First-principles data

* BeLiNaS2 (space group Ima2, no. 46): DFT-r2SCAN (remark: doubtful: the cell and its end members may not have kept one structure) mixing energy relative to Na2BeS2 and Li2BeS2 in the Ibam structure 23.03 meV atom⁻¹